anti-NiAs-type NbN by DFT (LDA) -> near-Fermi-level density of states (DOS, window half-width ≈ 0.2 eV) 0.197 states/eV per atom, Fermi velocity averaged over the Fermi surface 4.906 10⁵ m/s, energy relative to the rock-salt phase -152.6 meV/atom
hexagonal ordered W₀.₅Mo₀.₅SSe in P6̄m2, #187 by GFN1-xTB (tight binding) (remark: doubtful: it relaxed to a cell whose proportions differ from the given one's by over 8%) -> hole effective mass (harmonic mean over directions) 1.087 mₑ, Voigt–Reuss–Hill shear modulus 33.17 GPa, aggregate Young's modulus Y (VRH) 82.90 GPa, C11 165.8 GPa, C12 30.67 GPa
rhombohedral SnPb₄STe₄ in R3m, #160 by rev-vdW-DF2 (remark: doubtful) -> hole effective mass (harmonic mean over directions) 0.103 mₑ
orthorhombic BeSiN₂ by DFT-PBE -> formation enthalpy -1.23 eV atom⁻¹
tetragonal TiHfCN in P4/mmm, #123 by DFT-PBE -> lattice parameter a 3.138 Å, c 4.503 Å, mass density 9.452 g cm⁻³, mean NN distance 2.219 Å, d_min(Ti–first shell) 2.219 Å, longest center-to-vertex distance in the Ti coordination polyhedron 2.252 Å
WMoS2Te2, sheet by DFT-PBE (remark: doubtful) -> electron affinity 3.26 eV
TiBiFe2O6 in R3, -1.5% uniaxial strain along [0001] by DFT-PBEsol (remark: not the ground state) -> net spin moment 0.90 μB/atom
cubic Sc₃SnN in Pm3̄m, #221 by DFT-PBE -> bulk modulus B0 107 GPa
Hf3TiO8 in Immm, -1.5% uniaxial strain along [100] by revPBE -> calculated minimum vertical band gap 2.680 eV
PtCoO2 in R-3m, -4.5% uniaxial strain along [11-20] by DFT-r2SCAN (remark: doubtful) -> ΔE vs. the undeformed cell 21.95 meV/atom
Pr2Pt3Ni6 in R-3c by DFT-PBE -> formation enthalpy -0.32 eV atom⁻¹
orthorhombic Mo₃ReS₈ in Imm2, #44 by r²SCAN+D3(BJ) -> atomic volume 17.8 Å3/atom
trigonal HfZr₂N₃ in P3̄m1, #164, +2% biaxial strain in (0001), no Poisson relaxation by DFT-PBE -> mean NN distance 2.302 Å, d_min(Hf–first shell) 2.278 Å, longest center-to-vertex distance in the Hf coordination polyhedron 2.289 Å
InBiGe2P4 in I-4 by DFT-PBE -> calculated bandgap 0.00 eV
Li4Cu2AgAl in R-3m by MACE-MPA-0 (machine-learned potential) -> frequency of the lowest Γ-point optical mode (negative values denote imaginary frequencies) 59.49 cm^-1
orthorhombic Ti₃Mn₃InSb in Amm2, #38, under biaxial strain of +0.8% in the (001) plane by DFT-PBEsol (remark: doubtful) -> near-Fermi-level density of states (DOS, window half-width ≈ 0.2 eV) 0.842 states/eV per atom, spin polarisation near the Fermi level -14.65 %, largest on-site spin moment 2.473 μ_B, ΔE vs. the undeformed cell 1.080 meV/atom, average in-plane stress (tensile positive) 1.661 GPa
rhombohedral LuBiAl₂O₆ in R32, #155 by DFT-PBE -> mass density 8.375 g cm⁻³, mean NN distance 1.988 Å, lattice parameter a 5.338 Å, c 12.87 Å, ⟨dNN⟩ (Bi site, 3-fold coordination) 2.335 Å
Mg3Zn3Al4N8 in C2, +3% uniaxial strain along [010] by DFT-PBEsol (remark: doubtful) -> hole effective mass (harmonic mean over directions) 1.197 mₑ
Al2PAs in P-4m2 by GFN1-xTB (tight binding) -> frequency of the lowest Γ-point optical mode (negative values denote imaginary frequencies) 85.37 cm^-1
monoclinic SnSi₂ in Cm, #8, +3.6% uniaxial deformation along [100] by PET-OMat-S (machine-learned potential) -> ΔE vs. the undeformed cell 9.404 meV/atom, uniaxial stress σ (positive in tension) 3.341 GPa
rhombohedral BaTiO₃ in R3m, #160, +1.6% biaxial strain in (0001), no Poisson relaxation by DFT-HSE06 -> calculated bandgap 4.16 eV; vs measured: unstrained BaTiO3 (phase not stated): band gap 3.41 eV (polycrystal, thermal gap extrapolated to 0 K from high-temperature redox enthalpies, high-temperature equilibrium conductivity)
rock-salt TiN in Fm3̄m, #225 by DFT-PBEsol (remark: without LO-TO splitting) -> highest-frequency Γ mode without LO–TO splitting 537 cm^-1
tetragonal SrSnTi₂O₆ in P4/mmm, #123, at 2 GPa by LDA (VWN) -> calculated bandgap 1.48 eV
Li7NbO6 in R3, -2% biaxial strain in the (0001) plane by DFT-PBEsol -> atomic volume 8.9 Å3/atom